- baddeleyite (zirconium(IV) oxide), titanium substituting for zirconium adjacent to calcium substituting for zirconium (TiZr–CaZr), in the q = -2 charge state: r2SCAN (remark: such values missed their lab check) initial-state O 1s core-level binding energy shift relative to the pristine crystal for an atom 0.8 Å from the defect center -0.19 eV, initial-state O 1s core-level binding energy shift relative to the pristine crystal for an atom 2.3 Å from the defect center -0.11 eV, initial-state O 1s core-level binding energy shift relative to the pristine crystal for an atom 2.4 Å from the defect center -0.04 eV, initial-state O 1s core-level binding energy shift relative to the pristine crystal for an atom 2.5 Å from the defect center -0.67 eV, initial-state O 1s BE shift vs. pristine bulk (one atom at 3.0 Å from the defect center, lower-valued of 2 distinct environments there) -0.88 eV, O 1s BE(defective) − BE(pristine), initial state only, single atom, higher-valued of 2 kinds of site at 3.0 Å from the defect centre -0.54 eV
- monoclinic HfO2 (P21/c), Ba on Hf's site next to Zr on Hf's site, charge -2: r2SCAN (remark: such values missed their lab check) O 1s BE(defective) − BE(pristine), initial state only, single atom, higher-valued of 2 kinds of site at 3.1 Å from the defect centre -0.40 eV, initial-state O 1s core-level binding energy shift relative to the pristine crystal for an atom 3.2 Å from the defect center -0.85 eV, initial-state O 1s core-level binding energy shift relative to the pristine crystal for an atom 3.5 Å from the defect center -0.85 eV, initial-state O 1s core-level binding energy shift relative to the pristine crystal for an atom 3.8 Å from the defect center -0.35 eV, initial-state O 1s core-level binding energy shift relative to the pristine crystal for an atom 4.0 Å from the defect center -0.77 eV, initial-state O 1s core-level binding energy shift relative to the pristine crystal for an atom 4.1 Å from the defect center -0.31 eV